DFT results

Task: estimate the DFT-PBE result for TmAu2 [Imma].
Answer: density 14.38 g/cm³, energy above competing phases 127 meV/atom and states at Fermi level 0.45 per eV per atom

Q: What does r2SCAN+U give for CoFeO(AsO4) [C2/c]?
A: The density is 4.72 g/cm³ and the energy above competing phases is 16 meV/atom.

Task: estimate the r2SCAN+rVV10 result for CsAgCd2Te3 [Ama2].
Answer: density 5.52 g/cm³ and cohesive energy 2.61 eV/atom

Task: estimate the DFT-r2SCAN result for BaFe2HgAs2 [P4mm].
Answer: density 7.43 g/cm³, energy above competing phases 49 meV/atom, cohesive energy 3.45 eV/atom and states at Fermi level 0.16 per eV per atom

Task: estimate the DFT-PBE result for CsBaTaTe4 [P21/m].
Answer: density 5.08 g/cm³, energy above competing phases 5 meV/atom and cohesive energy 3.86 eV/atom

Task: estimate the r2SCAN+U result for Cs2SrCoO4 [P21/m].
Answer: density 4.69 g/cm³ and energy above competing phases 8 meV/atom

Task: estimate the DFT-PBE result for potassium cyanate [Ima2].
Answer: density 1.96 g/cm³, energy above competing phases 4 meV/atom and cohesive energy 5.27 eV/atom

Q: What does r2SCAN+rVV10 give for HfTa3Te6 [Cm]?
A: The density is 9.04 g/cm³, the energy above competing phases is 77 meV/atom, the cohesive energy is 5.17 eV/atom and the states at Fermi level is 0.22 per eV per atom.